Within r2SCAN with semicore states, an O atom (bonded to 2 Ga and 1 Zn at 1.81 to 2.04 Å) in a-InGaZnO4 (low density, 4.75 g/cc) (melt-quench model no. 4, without defects) (remark: such values missed their lab check; a learned potential made the glass; the sign means little, as η is near 1) is found to have a quadrupole coupling C_Q of ¹⁷O of -3.33 MHz.
Within transition-state theory on r2SCAN+rVV10, the reaction O-H* + Hf(MeCp)2Me(OMe) → O-Hf(MeCp)2(OMe)* + CH4 (Hf(MeCp)2Me(OMe) = methoxo(methyl)bis(methylcyclopentadienyl)hafnium) at a full inhibitor layer of acetic acid (bound by AcOH + OH* → C2H3O2* + H2O; 3.4 per nm²) on amorphous SiO2 surface bearing 4.1 OH groups per nm² (A = 1.45 nm², P = 10 Pa) (remark: not checked against measurements; a spectator ligand has slipped on or left its metal; one patch of a glass that a learned potential made; the slab has a lower form; with estimated vibrations) is found to have a log10 of the net rate per site in s⁻¹, ignoring competing reactions (150 °C) of -13.3, a log10 of the net rate per site in s⁻¹, ignoring competing reactions (250 °C) of -11.5 and a log10 of the net rate per site in s⁻¹, ignoring competing reactions (350 °C) of -10.2.
Within DFT (PBEsol), Pca2₁ HfO2 with 3.12% Ba on cation sites, compensated by vacancies on 1.56% of O sites ((111)-oriented film at +3% epitaxial strain, biaxial, one Hf31BaO63 special quasirandom structure, uniform switching through the Pbcm phase, oxygen ions passing through the cation planes) (remark: the same calculation in r2SCAN+rVV10 missed its lab check; real films switch at far lower fields) is found to have an intrinsic coercive field from the path's steepest slope (forward) of 20.0 MV/cm and an intrinsic coercive field from the path's steepest slope (backward) of 17.1 MV/cm.
the gas-phase reaction e + CHF2O → HCOF + F⁺ + 2e (parent molecule: difluoromethoxy radical) was studied in B2GP-PLYP-D3(BJ)//ωB97X-D3(BJ) (remark: not checked against measurements), where its thermochemical threshold energy at 0 K equals 18.38 eV.
Within HSE06 on r2SCAN+rVV10 geometries, polar orthorhombic (Pca21) Hf0.5Zr0.5O2 with La on 12.5% of the cation sites and Nb on 12.5% of the cation sites (fully relaxed, single Hf12Zr12La4Nb4O64 SQS) (remark: not checked against measurements) is found to have a calculated band gap (counting any defect levels) of 4.53 eV.
hydrolysis of the Ge–S bond in the GeS2 cluster model GeH2(OH)-SGeH3 by H2O in aqueous solution (associative reaction in pure water with 3 more waters included explicitly) was studied in LC-ωPBE-D3(BJ)/SMD//B3LYP-D4 (remark: this method missed its lab check; no saddle was found, so a constrained structure stands in for it), where its Gibbs energy of the second transition state relative to the separated reactants (Ge-S breaks, 25 °C) equals 97.0 kJ/mol.
Within r2SCAN ΔSCF on r2SCAN+rVV10 geometries, a surface O atom (bonded to 3 Mo, and to W of the adsorbate; 0.1 Å above the adsorbate-free surface's top heavy atom) beside reacted W(CO)6 (split into C5O5W (on Mo and O) and CO (on Mo)) on Mo(110) with half a monolayer of O adsorbed at three-fold hollows in a (2×1) pattern (surface coverage 0.89 nm⁻²) (remark: its lab check passed, but had no case like this; other products may be lower) is found to have a core-level O 1s binding energy (from the Fermi level, calibrated to one measured line) of 530.77 eV.
Within transition-state theory on CCSD(T)//PBE0-D3(BJ), the gas-phase reaction ReO3Et → ReO3H + C2H4 (remark: not checked against measurements) is found to have a log10 of the high-pressure rate constant in s⁻¹ (200 °C) of -15.7, a log10 of the high-pressure rate constant in s⁻¹ (300 °C) of -10.8 and a log10 of the high-pressure rate constant in s⁻¹ (400 °C) of -7.3.
Within RPBE on rescaled r2SCAN geometries, an unsupported 1.24-nm-thick nanosheet with (110) faces, made of cubic RuSi in Pm-3m (6 monolayers) (remark: not checked against measurements) is found to have an excess energy over the bulk crystal (0 K) of 0.184 eV/atom and an excess energy per nominal surface area (0 K) of 1.44 J/m².
Within DFT (r2SCAN), cleavage through a sheet of La on Cu sites in the (111) plane of Cu in Fm-3m (4.52 La per nm² or 1 per 4 primitive cells of the plane, neutral cell, cut between atomic planes 2.06 Å apart) (remark: not checked against measurements; the guests by themselves already part the crystal) is found to have a change in the rigid work of separation per La atom (from the pure crystal's) of -2.00 eV, a peak traction (in rigid separation) of 7.24 GPa and a relative change in the peak traction (from the pure crystal's) of -67.5 %.
a vacuum-separated HfO2 (101) slab containing 8 cation planes and constructed from the non-centrosymmetric orthorhombic structure (space group Pca2_1) (P along c, 1 Cl⁻ added to the P+ surface and 1 H⁺ to the P− surface per 36 Å²) was studied in r2SCAN+rVV10 (remark: not checked against measurements), where its mean bond length in cation layer 7 (counted from the polarization's positive face) equals 2.124 Å and its mean bond length in cation layer 8 (counted from the polarization's positive face) equals 2.065 Å.
SiH3(NiPr2) at bare θ-TaN(0001) with Ta termination (adsorbed without dissociation, 1.12/nm²) was studied in r2SCAN+rVV10 (remark: this method missed its lab check; the surface is metastable, as it has a lower form; at best metastable, as a reacted form is lower in r2SCAN+rVV10), where its adsorption energy (negative if bound) equals -3.73 eV.